{"compound": "In2Ga13Al9N15P9", "space_group": "P31m, No. 157", "system": "far pair", "method": "DFT (r2SCAN)", "density of states within about 0.4 eV of the Fermi level [states/eV per atom]": 0.054}
{"compound": "Hf6VBi2", "space_group": "P31m, No. 157", "system": "cadmium atom occupying a bismuth lattice site (Cd_Bi), 1 in 6", "method": "DFT (r2SCAN)", "density of states within about 0.4 eV of the Fermi level [states/eV per atom]": 0.738}
{"compound": "TiSnTaSe6", "space_group": "P3m1, No. 156", "system": "iodine atom occupying a selenium lattice site (ISe) (site 6 of 6), 1 in 24", "method": "HISS", "density of states within about 0.4 eV of the Fermi level [states/eV per atom]": 0.172}
{"compound": "Mn2ReCdGe2", "space_group": "Cccm, No. 66", "method": "DFT (r2SCAN)", "density of states within about 0.4 eV of the Fermi level [states/eV per atom]": 0.451, "spin polarisation near the Fermi level [%]": -42.58, "shear modulus (Hill average) [GPa]": 56.13, "Young's modulus (Hill average) [GPa]": 144.2, "largest spin moment on one atom [μB]": 3.590, "energy of mixing from Mn3CdGe2 and Re3CdGe2 in the P6/mmm structure [meV/atom]": -37.10}
{"compound": "YAu2Si2", "space_group": "I4/mmm", "method": "AM05", "density of states within about 0.4 eV of the Fermi level [states/eV per atom]": 0.253}
{"compound": "Ni2Ge", "space_group": "P6_3/mmc, No. 194", "method": "MS0", "density of states within about 0.4 eV of the Fermi level [states/eV per atom]": 0.555}
{"compound": "Sr2Au3", "space_group": "Cmcm, No. 63", "method": "DFT (PBEsol)", "density of states within about 0.4 eV of the Fermi level [states/eV per atom]": 0.419}
{"compound": "Sc5N4", "space_group": "R-3m, No. 166", "system": "phosphorus atom occupying a nitrogen lattice site (PN) (site 1 of 2), 6.25% P", "method": "DFT (r2SCAN)", "density of states within about 0.4 eV of the Fermi level [states/eV per atom]": 0.321}
{"compound": "BaCaIr2N2", "space_group": "P-4m2, No. 115", "system": "neutral calcium antisite on the iridium site (CaIr), 24-atom cell", "method": "BLYP", "density of states within about 0.4 eV of the Fermi level [states/eV per atom]": 0.374}
{"compound": "Mg11YCu", "space_group": "C2/m, No. 12", "method": "DFT (PBEsol)", "remark": "doubtful", "density of states within about 0.4 eV of the Fermi level [states/eV per atom]": 0.494}
{"compound": "V2SnO6", "space_group": "P-31m", "system": "neutral V vacancy, 27-atom cell", "method": "DFT (r2SCAN)", "density of states within about 0.4 eV of the Fermi level [states/eV per atom]": 0.241, "spin polarisation near the Fermi level [%]": 67.38, "net spin moment of the cell [μB]": 1, "largest spin moment on one atom [μB]": 0.376}
{"compound": "Sc8As3Se4", "space_group": "C2/m, No. 12", "system": "gallium atom occupying an arsenic lattice site (GaAs) (site 2 of 2), 1 in 6", "method": "r2SCAN+SOC", "density of states within about 0.4 eV of the Fermi level [states/eV per atom]": 0.451}